Computed values

Sc$_2$HfRu$_3$ intermetallic [P4/mmm, No. 123] / MACE-MPA-0 (machine-learned potential) / elastic stiffness coefficient c$_{44}$ 48.55 GPa / Hill-averaged Poisson ratio 0.296 / longitudinal wave speed c$_L$ in a polycrystal 5.167 km s⁻¹ / speed of sound (shear waves, polycrystal) 2.783 km s⁻¹ / Debye temperature (elastic) 361.3 K
Nb$_2$WSi$_2$ (niobium tungsten silicide) [P4/mbm, No. 127] / SevenNet-0 (machine-learned potential) / elastic stiffness coefficient c$_{44}$ 70.11 GPa / Hill-averaged Poisson ratio 0.385 / longitudinal wave speed c$_L$ in a polycrystal 5.220 km s⁻¹ / speed of sound (shear waves, polycrystal) 2.256 km s⁻¹ / Debye temperature (elastic) 303.1 K
Au$_8$Sn intermetallic [I4/mmm, No. 139] / PET-OMat-S (machine-learned potential) / elastic stiffness coefficient c$_{44}$ 4.76 GPa / Hill-averaged Poisson ratio 0.474 / longitudinal wave speed c$_L$ in a polycrystal 2.720 km s⁻¹ / speed of sound (shear waves, polycrystal) 0.608 km s⁻¹ / Debye temperature (elastic) 78.06 K
HfZrAuAg intermetallic [P4mm, No. 99] / PET-OMAD-S (machine-learned potential) / elastic stiffness coefficient c$_{44}$ 82.02 GPa / Hill-averaged Poisson ratio 0.308 / longitudinal wave speed c$_L$ in a polycrystal 4.033 km s⁻¹ / speed of sound (shear waves, polycrystal) 2.126 km s⁻¹ / Debye temperature (elastic) 264.9 K
Fe2PtPd [P4/mmm] / PET-OMat-S (machine-learned potential) / elastic stiffness coefficient c$_{44}$ 167.4 GPa / Hill-averaged Poisson ratio 0.108 / longitudinal wave speed c$_L$ in a polycrystal 4.696 km s⁻¹ / speed of sound (shear waves, polycrystal) 3.112 km s⁻¹ / Debye temperature (elastic) 430.7 K
strontium trisulfide (SrS$_3$) [P$\bar{4}$2$_1$m, No. 113] / PET-MAD-S 1.6 (machine-learned potential) / elastic stiffness coefficient c$_{44}$ 20.74 GPa / Hill-averaged Poisson ratio 0.273 / longitudinal wave speed c$_L$ in a polycrystal 4.669 km s⁻¹ / speed of sound (shear waves, polycrystal) 2.610 km s⁻¹ / Debye temperature (elastic) 306.1 K
Y3Zn2Ga [P-3m1] / PET-MAD-S 1.6 (machine-learned potential) / elastic stiffness coefficient c$_{44}$ 29.96 GPa / Hill-averaged Poisson ratio 0.270 / longitudinal wave speed c$_L$ in a polycrystal 4.363 km s⁻¹ / speed of sound (shear waves, polycrystal) 2.449 km s⁻¹ / Debye temperature (elastic) 286.6 K
SrIrSi (strontium iridium silicide) [P4/nmm, No. 129] / MACE-MPA-0 (machine-learned potential) (remark: doubtful: it relaxed to a cell whose proportions differ from the given one's by over 8%) / elastic stiffness coefficient c$_{44}$ 33.21 GPa / Hill-averaged Poisson ratio 0.156 / longitudinal wave speed c$_L$ in a polycrystal 3.436 km s⁻¹ / speed of sound (shear waves, polycrystal) 2.194 km s⁻¹ / Debye temperature (elastic) 251.2 K